a-In–Ga–Zn–O with cation ratio In:Ga:Zn = 3:1:2, O atom (bonded to 3 In and 1 Ga; 3.29 Å from the defect) at an O vacancy holding two H (charge 0; as two H on metals; the missing O was bonded to 2 In, 1 Ga and 1 Zn; nearest metals In at 2.1 Å, In at 2.1 Å, Ga at 2.3 Å, Zn at 2.8 Å and Ga at 3.3 Å)
functional: r2SCAN
remark: not checked against measurements; a learned potential made the glass; includes a lasting rearrangement of the glass; with the core hole its sign may differ
initial-state oxygen 1s core-electron binding energy minus its mean value in the film without defects: 0.34 eV
initial-state chemical shift of the O 1s XPS binding energy from the same atom's defect-free value: -0.12 eV

low-density amorphous InGaZnO4 (5.53 g/cm³), O atom (bonded to 3 In and 1 Zn; 3.71 Å from the defect) at an O vacancy (charge 0; the missing O was bonded to 3 In and 1 Ga; nearest metals In at 2.2 Å, Ga at 2.2 Å, In at 2.4 Å, In at 2.8 Å and In at 3.0 Å)
functional: r2SCAN
remark: not checked against measurements; a learned potential made the glass; with the core hole its sign may differ
initial-state oxygen 1s core-electron binding energy minus its mean value in the film without defects: 0.47 eV
initial-state chemical shift of the O 1s XPS binding energy from the same atom's defect-free value: 0.16 eV

a-In–Ga–Zn–O with cation ratio In:Ga:Zn = 2:1:1, O atom (bonded to 1 In, 1 Ga and 1 Zn; to 2 In, 1 Ga and 1 Zn without the defect; 2.76 Å from the defect) at interstitial H (charge -1; as H on metal; nearest metals In at 1.8 Å, Zn at 2.0 Å, In at 2.8 Å, In at 2.9 Å and Ga at 2.9 Å)
functional: r2SCAN
remark: not checked against measurements; a learned potential made the glass; usually not the lowest form at this charge; without the cell's charged background, about 0.2 eV higher per unit of positive charge; with the core hole its sign may differ
initial-state oxygen 1s core-electron binding energy minus its mean value in the film without defects: -0.14 eV
initial-state chemical shift of the O 1s XPS binding energy from the same atom's defect-free value: -0.37 eV

a-In-Ga-O (cation ratio In:Ga = 3:1), O atom (bonded to 3 In; 3.08 Å from the defect) at an O vacancy (charge +2; the missing O was bonded to 1 In and 2 Ga; nearest metals Ga at 2.0 Å, Ga at 2.1 Å, In at 2.2 Å, Ga at 3.2 Å and In at 3.2 Å)
functional: r2SCAN
remark: not checked against measurements; a learned potential made the glass; without the cell's charged background, about 0.2 eV higher per unit of positive charge; with the core hole its sign may differ
initial-state oxygen 1s core-electron binding energy minus its mean value in the film without defects: -0.22 eV
initial-state chemical shift of the O 1s XPS binding energy from the same atom's defect-free value: 0.47 eV